First-principles data

## Sr₆Te₂S₃Se (space group #5)
DFT (PBEsol) results
static k value: 13

## orthorhombic MgGeN₂
r2SCAN meta-GGA results
static k value: 9

## Sn2Se3S (space group C2)
DFT (PBEsol) results
remark: doubtful
static k value: 14

## SnGe2Si3N8 (space group R-3m)
DFT (PBEsol) results
static k value: 14

## NaBiHf₂O₆ (space group #146), uniaxial [112̄0] strain of +3%
DFT (PBEsol) results
static k value: 34

## CuGaC₄N₄ (space group #215), uniaxial [111] strain of -0.75%
DFT (PBEsol) results
static k value: 3

## SiTeS (space group #24)
DFT (PBEsol) results
remark: doubtful
static k value: 10

## wurtzite ZnTe (space group P63mc), +2.4% biaxial strain in the (10-10) plane
r2SCAN meta-GGA results
static k value: 11
measured: unstrained ZnTe (zincblende, F-43m): static permittivity = 10.1 (single crystal, clamped)

## Ruddlesden-Popper Ba2SnO4 (space group I4/mmm)
r2SCAN meta-GGA results
static k value: 17

## K₂TlAsBr₆ (space group #146), keeping the K₂TlAsCl₆ lattice
r2SCAN meta-GGA results
static k value: 16

## K₂CdSnO₄ (space group #82)
DFT (PBEsol) results
static k value: 11

## Na3TeH (space group Pm-3m)
DFT (PBEsol) results
static k value: 12

## Cs₄ZnP₂ (space group #166)
DFT (PBEsol) results
remark: doubtful
static k value: 10

## FrCsBr₂Cl₂ (space group #2)
DFT (PBEsol) results
static k value: 9

## MgCdZnO₃ (space group #164), uniaxial [0001] strain of -3%, laterally clamped
DFT (PBEsol) results
remark: doubtful
static k value: 17

## Mg₂CuInS₄ (space group #121)
DFT-LDA results
remark: doubtful
static k value: 9

## Ag2SiS3 (space group P21/c)
DFT (PBEsol) results
static k value: 11

## Al₂Se₂Te (space group #109)
r2SCAN meta-GGA results
static k value: 7

## MgSiPSb (space group #9)
DFT (PBEsol) results
remark: doubtful
static k value: 14

## β-ZrMo₂O₈, uniaxial [001] strain of -2.25%, laterally clamped
DFT (PBEsol) results
static k value: 13

## LiInP (space group #164)
DFT (PBEsol) results
remark: doubtful
static k value: 16

## Sc₄S₇O (space group #8)
DFT (PBEsol) results
static k value: 16

## ZnInGaSe₄ (space group #82)
DFT (PBEsol) results
remark: doubtful
static k value: 12

## β-NaFeO2-type ZnGeN₂
r2SCAN meta-GGA results
static k value: 10